Computed values

[TASK] Cs₂AuH₅ in I4mm, Rb(Cs) center, substitution level 1/8 (remark: doubtful): calculated largest spacing between adjacent energy levels near the Fermi level = 2.583 eV